{"compound": "BaSrF2", "space_group": "#166", "method": "r²SCAN", "localised surface plasmon Q factor (−ε_1/ε_2) for 633 nm light": 0.14, "solar absorptance at zero transmittance [%]": 60, "luminous transmittance of a 10 nm thick film [%]": 72, "width of the photon-energy range with hyperbolic dispersion [eV]": 0.00, "mean ε2 over 800–2500 nm (interband only, no Drude term)": 11}
{"compound": "BaRh2Ga2", "space_group": "#70", "method": "r²SCAN", "localised surface plasmon Q factor (−ε_1/ε_2) for 633 nm light": 0.02, "solar absorptance at zero transmittance [%]": 47, "luminous transmittance of a 10 nm thick film [%]": 29, "width of the photon-energy range with hyperbolic dispersion [eV]": 0.00, "mean ε2 over 800–2500 nm (interband only, no Drude term)": 33}
{"compound": "BaPtGe", "space_group": "Pnma", "method": "r²SCAN", "localised surface plasmon Q factor (−ε_1/ε_2) for 633 nm light": 0.12, "solar absorptance at zero transmittance [%]": 52, "luminous transmittance of a 10 nm thick film [%]": 41, "width of the photon-energy range with hyperbolic dispersion [eV]": 0.00, "mean ε2 over 800–2500 nm (interband only, no Drude term)": 27}
{"compound": "BiSb2", "space_group": "#8", "method": "r2SCAN+rVV10", "localised surface plasmon Q factor (−ε_1/ε_2) for 633 nm light": 0.18, "solar absorptance at zero transmittance [%]": 28, "luminous transmittance of a 10 nm thick film [%]": 8, "width of the photon-energy range with hyperbolic dispersion [eV]": 0.00, "mean ε2 over 800–2500 nm (interband only, no Drude term)": 69}
{"compound": "Y4AgInO", "space_group": "Cmcm", "method": "r²SCAN", "localised surface plasmon Q factor (−ε_1/ε_2) for 633 nm light": 0.13, "solar absorptance at zero transmittance [%]": 46, "luminous transmittance of a 10 nm thick film [%]": 29, "width of the photon-energy range with hyperbolic dispersion [eV]": 0.00, "mean ε2 over 800–2500 nm (interband only, no Drude term)": 31}
{"compound": "Y4InGaO", "space_group": "#63", "method": "r²SCAN", "localised surface plasmon Q factor (−ε_1/ε_2) for 633 nm light": 0.12, "solar absorptance at zero transmittance [%]": 48, "luminous transmittance of a 10 nm thick film [%]": 37, "width of the photon-energy range with hyperbolic dispersion [eV]": 0.00, "mean ε2 over 800–2500 nm (interband only, no Drude term)": 31}
{"compound": "Ba2Pd2Sn", "space_group": "#43", "method": "r²SCAN", "localised surface plasmon Q factor (−ε_1/ε_2) for 633 nm light": 0.37, "solar absorptance at zero transmittance [%]": 47, "luminous transmittance of a 10 nm thick film [%]": 36, "width of the photon-energy range with hyperbolic dispersion [eV]": 0.00, "mean ε2 over 800–2500 nm (interband only, no Drude term)": 30}
{"compound": "Pb2As2Po5", "space_group": "#164", "method": "r2SCAN+rVV10", "localised surface plasmon Q factor (−ε_1/ε_2) for 633 nm light": 1.6, "solar absorptance at zero transmittance [%]": 18, "luminous transmittance of a 10 nm thick film [%]": 13, "width of the photon-energy range with hyperbolic dispersion [eV]": 0.00, "mean ε2 over 800–2500 nm (interband only, no Drude term)": 104}